DFT results

Formula	Symmetry	Case	Functional	Remark	Result
near-interface oxygen vacancy in a-La₂O₃/a-HfO₂	-	d = 5.4 Å from interface 1 into a-HfO₂, local coordination 3 × Hf	TASK	one site in one model; the carrier is trapped on other atoms nearby; not converged with the cell's size; the same calculation in HSE06 missed its lab check	effective Hubbard correlation energy U of the defect at charge 0 0.80 eV
InAl3P4	P-43m	Au on In's site, an ordered alloy	DD-RSH-CAM	-	minimum Au–P interatomic distance in charge state +1 2.47 Å; displacement of Au from the lattice site in charge state +1 0.01 Å; minimum Au–P interatomic distance in charge state 0 2.41 Å; displacement of Au from the lattice site in charge state 0 0.14 Å; minimum Au–P interatomic distance in charge state -2 2.45 Å; displacement of Au from the lattice site in charge state -2 0.01 Å
HfO2	Pca21	C on O's site next to Ti on Hf's site, charge -1, spin 1/2, on the O site with 3 Hf at a mean 2.10 Å, about C1 symmetry, nucleus: Hf with 6 O at 2.03 to 2.29 Å and 1 C at 2.25 Å, 2.25 Å from the atom with the most spin	r2SCAN on HSE06 geometries	hardly checked against measurements for such a metal; this charge is never the stable one; the electron may be partly the host's own; the isotropic part lacks core polarization	Hf-177 isotropic HFCC -10.3 MHz; dipolar ¹⁷⁷Hf hyperfine coupling constant T (A∥ = a_iso + 2T) 1.06 MHz
gas-phase addition Mo((CH3)3CN)2Cl2 + H2 → MoH((CH3)3CNH)((CH3)3CN)Cl2	-	-	ωB97M-V//ωB97X-D3(BJ)	-	quantum tunnelling correction factor at 100 °C from the Eckart model for the highest transition state 8; quantum tunnelling correction factor at 200 °C from the Eckart model for the highest transition state 3; quantum tunnelling correction factor at 300 °C from the Eckart model for the highest transition state 2; quantum tunnelling correction factor at 400 °C from the Eckart model for the highest transition state 1.6
amorphous In-Ga-Zn oxide (In:Ga:Zn = 2:3:1)	-	O atom (bonded to 1 In, 2 Ga and 1 Zn; 2.65 Å from the defect) at interstitial H (charge -1; as H on metal; nearest metals Zn at 1.7 Å, Zn at 2.0 Å, In at 2.4 Å, In at 2.8 Å and Ga at 3.6 Å)	LAK on r2SCAN geometries	such values missed their lab check; a learned potential made the glass; usually not the lowest form at this charge; includes a lasting rearrangement of the glass	¹⁷O quadrupole coupling C_Q (eQV_zz/h) -2.89 MHz
Co substituting for Si at the coincidence interface of tetragonal WSi₂(110) with Ti-terminated TiN(111)	-	preferred site, area per solute 0.71 nm², surface cell ratio 4:9, relative rotation 0.2°, residual TiN strain 1.2% / 0.4%	r²SCAN	an idealized interface, with no sites tried inside the TiN; may not be fully relaxed	Co solute Voronoi volume 14.0 Å³
SiMeCl3 adsorbed on Si(111), with one H on each top Si atom	-	molecular adsorption, coverage 0.87 nm⁻²	r2SCAN+rVV10	not checked against measurements	adsorption energy, negative when adsorption is favourable -0.27 eV
Hf₀.₅Zr₀.₅O₂ (polar orthorhombic, No. 29) doped with Zn and W on 6.25% and 6.25% of the cation sites respectively	-	zero stress, single Hf₁₄Zr₁₄Zn₂W₂O₆₄ SQS, lowest-energy unconstrained switching path found, 32 f.u. reversed	GGA-PBEsol	not checked against measurements	switching barrier E_b 27.8 meV per formula unit